DFT results

According to GFN1-xTB (tight binding), Mo3Se8W (Pmm2) (+1.5% biaxial strain in the (010) plane) has a conduction-band effective mass of 1.00 m₀.
According to PET-OMat-S (machine-learned potential), InSn5 (F222) (+2% biaxial strain in the (001) plane, other dimensions held) has a strain-induced change in total energy of 6.617 meV/atom and a direction-averaged in-plane stress σip (positive for tension) of 1.825 GPa.